* monoclinic TiSi3C4 (space group #8): PBEsol formation enthalpy -0.1 eV/atom
* orthorhombic ScOF (space group #62): TASK calculated minimum vertical band gap 6.300 eV
* Al2BAs3 (space group Imm2), +0.5% biaxial strain in the (100) plane: TM atomic volume 19 Å3/atom
* monoclinic Cd3Al2GaSb3Te3 (space group #8): MVS harmonic average of the effective mass of holes over crystal directions 0.249 m0